Computed values

When interstitial H in RbCuTe (space group P63/mmc) is calculated with the study of a defect (r2SCAN, against HSE06's band edges), the formation energy of H_i⁺ at the VBM is 1.62 eV.

When H in an interstitial position in Ga9As8N (space group No. 1) is calculated with r2SCAN, against HSE06's band edges, the formation energy of H_i⁺ at the VBM is -0.07 eV.

We ran r2SCAN+rVV10, against HSE06's band edges on H in an interstitial position in Cu2HgSnTeSe3 (space group No. 8) and found that its formation energy of H_i⁺ at the VBM is 1.21 eV.

When interstitial H in LiNbIrAl (space group F-43m) is calculated with r2SCAN+rVV10, against HSE06's band edges, the formation energy of H_i⁺ at the VBM is 1.05 eV.

When H in an interstitial position in Hg2Cd3SeS4 (space group No. 119) is calculated with r2SCAN+rVV10, against HSE06's band edges, the formation energy of H_i⁺ at the VBM is 0.18 eV.

When H in an interstitial position in Cu2HgGeTeSe3 (space group No. 8) is calculated with r2SCAN+rVV10, against HSE06's band edges, the formation energy of H_i⁺ at the VBM is 1.16 eV.

We ran the study of a defect (r2SCAN+rVV10, against HSE06's band edges) on H in an interstitial position in PbPtBr6 (space group No. 15) and found that its formation energy of H_i⁺ at the VBM is -0.62 eV and its defect formation energy at mid-gap under the most favorable growth conditions is 0.64 eV.

We ran r2SCAN, against HSE06's band edges on H in an interstitial position in YScN2 (space group No. 166) and found that its formation energy of H_i⁺ at the VBM is 0.06 eV.

We ran r2SCAN+rVV10, against HSE06's band edges on H in an interstitial position in LaBiSbI3 (space group No. 143) and found that its formation energy of H_i⁺ at the VBM is 1.41 eV.

We ran r2SCAN, against HSE06's band edges on H in an interstitial position in NiOs15As32 (space group No. 12) and found that its formation energy of H_i⁺ at the VBM is 0.77 eV.

When H in an interstitial position in Be2Si2C3 (space group No. 137) is calculated with r2SCAN, against HSE06's band edges, the formation energy of H_i⁺ at the VBM is 0.75 eV.

When H in an interstitial position in Cu2HgGeTe2Se2 (space group No. 5) is calculated with r2SCAN+rVV10, against HSE06's band edges, the formation energy of H_i⁺ at the VBM is 1.29 eV.